Q: What does r2SCAN+rVV10 shifted to the HSE06 gap give for RbTlSe2H2 in No. 87?
A: The ordinary index no at 589 nm (E ⊥ c) is 2.61 and the refractive index along the c axis at 589 nm is 2.50.

Q: What does r2SCAN give for Mo2Sc3Si3 in No. 193?
A: The mean atomic volume is 16.8 Å^3/atom.

Task: estimate the r2SCAN result for AgPd2Ca2 in No. 15.
Answer: σ_abs/V for a small spherical nanoparticle in water at λ = 400–700 nm 27 μm²/μm³ and σ_abs/V for a small spherical nanoparticle in water at λ = 700–1350 nm 7.3 μm²/μm³

Task: estimate the r2SCAN result for Sn4Y3Ca3 in No. 38.
Answer: σ_abs/V for a small spherical nanoparticle in water at λ = 400–700 nm 17 μm²/μm³ and σ_abs/V for a small spherical nanoparticle in water at λ = 700–1350 nm 5.5 μm²/μm³